Calculated properties

Calculations on Ru3Al2Si (space group Cmmm, #65) ((100)-plane biaxial strain: +4.5%) with optB86b-vdW yield a density of states within about 0.2 eV of the Fermi level of 0.631 states/eV per atom.

With HSE12s, we obtain for Cu3Au-type Pt3Sn a density of states within about 0.2 eV of the Fermi level of 0.226 states/eV per atom and a mean Fermi velocity of 3.983 10⁵ m/s.

With hybrid DFT (HSE06), we obtain for NbGe2 (space group I4/mmm, #139) ((001)-plane biaxial strain: -0.75%) a density of states within about 0.2 eV of the Fermi level of 0.246 states/eV per atom, a mean Fermi velocity of 8.460 10⁵ m/s, an energy relative to the unstrained cell of 2.327 meV/atom and a mean in-plane stress, positive in tension of -2.773 GPa.

With DFT (r2SCAN), we obtain for Ru2PtNiSi4 (space group Amm2, #38) a density of states within about 0.2 eV of the Fermi level of 0.462 states/eV per atom.

Calculations on FeRhPdMn (space group I-4m2) (at 9 GPa) with LDA (VWN) yield a density of states within about 0.2 eV of the Fermi level of 0.914 states/eV per atom, a mean Fermi velocity of 2.723 10⁵ m/s and a largest spin moment on one atom of 2.894 μB.

Calculations on rutile-type IrO2 (strained +2.25% in shear between [100] and [001]) with mBEEF yield a density of states within about 0.2 eV of the Fermi level of 0.477 states/eV per atom, an energy relative to the unstrained cell of 2.099 meV/atom and a shear stress of 2.837 GPa.

Calculations on MgScIr4 (space group F-43m, #216) (uniaxial [111] strain of -1%) with OFR2 yield a density of states within about 0.2 eV of the Fermi level of 0.869 states/eV per atom.

Calculations on V2Fe2PtNi3 (space group I4mm, #107) (with the lattice vectors of Mn2Fe2PtNi3) with DFT (LDA) yield a density of states within about 0.2 eV of the Fermi level of 0.886 states/eV per atom, a spin polarisation near the Fermi level of -2.56 % and a largest spin moment on one atom of 2.261 μB.

Calculations on Y5O (space group R-3m) with r2SCAN+D3(BJ)-ATM yield a density of states within about 0.2 eV of the Fermi level of 0.870 states/eV per atom.

Calculations on Au2CuSn4 (space group R-3m, #166) with AM05 yield a density of states within about 0.2 eV of the Fermi level of 0.399 states/eV per atom.

Calculations on Pt3Al (space group Pmmn) with DFT (r2SCAN) yield a density of states within about 0.2 eV of the Fermi level of 0.801 states/eV per atom.

With DFT (r2SCAN), we obtain for Cr3Si-type Nb3Al (at 4.5 gigapascals) a density of states within about 0.2 eV of the Fermi level of 1.435 states/eV per atom.

Calculations on MnIr2Ge (space group Fm-3m, #225) (with the lattice vectors of ZnIr2Ge) with PBEsol+SOC yield a density of states within about 0.2 eV of the Fermi level of 0.648 states/eV per atom, a largest spin moment on one atom of 3.565 μB and a largest orbital moment on one atom, in size of 0.061 μB.

With DFT (PBEsol), we obtain for RuIr4Ni (space group Amm2, #38) (with the lattice vectors of RuCo4Ni) a density of states within about 0.2 eV of the Fermi level of 0.963 states/eV per atom.

With r2SCAN+D3(BJ), we obtain for SrAg4Ge3 (space group P4/mmm, #123) a density of states within about 0.2 eV of the Fermi level of 0.343 states/eV per atom.

With DFT (PBEsol), we obtain for Co3Ni (space group I4/mmm, #139) (uniaxial [110] strain of +2%) a density of states within about 0.2 eV of the Fermi level of 1.007 states/eV per atom, a spin polarisation near the Fermi level of -71.08 %, a largest spin moment on one atom of 1.701 μB, an energy relative to the unstrained cell of 3.760 meV/atom and a uniaxial stress, positive in tension of 5.910 GPa.

Calculations on white tin (Sn) (strained +6.75% in shear between [110] and [001]) with DFT (r2SCAN) yield a density of states within about 0.2 eV of the Fermi level of 0.455 states/eV per atom, a mean Fermi velocity of 12.95 10⁵ m/s, an energy relative to the unstrained cell of 9.726 meV/atom and a shear stress of 1.668 GPa.

With DFT (PBEsol), we obtain for Ca2Ni6SiC (space group R-3m, #166) a density of states within about 0.2 eV of the Fermi level of 0.470 states/eV per atom.

Calculations on Zr4N2SbS (space group P-6m2) with DFT (PBEsol) yield a density of states within about 0.2 eV of the Fermi level of 0.398 states/eV per atom, a shear modulus (Hill average) of 88.68 GPa, a Young's modulus (Hill average) of 227.1 GPa, an elastic constant C11 of 254.6 GPa, an elastic constant C12 of 112.7 GPa and an elastic constant C13 of 133.9 GPa.

With vdW-DF3-opt1, we obtain for Ti2CuAl2 (space group I4mm, #107) ((001)-plane biaxial strain: -1%) a density of states within about 0.2 eV of the Fermi level of 0.676 states/eV per atom.

With hybrid DFT (HSE06), we obtain for Ta4RhFe3 (space group P4/mmm) a density of states within about 0.2 eV of the Fermi level of 0.642 states/eV per atom, a spin polarisation near the Fermi level of 37.50 % and a largest spin moment on one atom of 2.582 μB.

With DFT (r2SCAN), we obtain for Hf4Si2CP (space group P-3m1, #164) a density of states within about 0.2 eV of the Fermi level of 0.516 states/eV per atom, a shear modulus (Hill average) of 54.52 GPa, a Young's modulus (Hill average) of 146.0 GPa, an elastic constant C11 of 178.1 GPa, an elastic constant C12 of 116.2 GPa and an elastic constant C13 of 147.5 GPa.

With WC, we obtain for trigonal BaSi2 (space group P-3m1, #164) (-3% axial strain along [1-100] at fixed cross-section) a density of states within about 0.2 eV of the Fermi level of 0.325 states/eV per atom, a mean Fermi velocity of 5.801 10⁵ m/s, an energy relative to the unstrained cell of 9.018 meV/atom and a uniaxial stress, positive in tension of -3.912 GPa.

With rev-vdW-DF2, we obtain for Sn4CGe3 (space group P3m1, #156) (strained +1.8% in shear between [0001] and [1-100]) (remark: doubtful) a density of states within about 0.2 eV of the Fermi level of 0.261 states/eV per atom.